NdPd₂Ag₃ in Imm2 by r2SCAN meta-GGA => E_form -0.43 eV atom⁻¹